DFT results

Formula & Space group & Theory & Calculated min. direct gap [eV] \\
\hline
BaMgH$_{4}$ & Cmcm, #63 & r2SCAN+rVV10 & 3.05 \\
ZnIBr$_{3}$ & Fddd, #70 & r2SCAN+rVV10 & 1.54 \\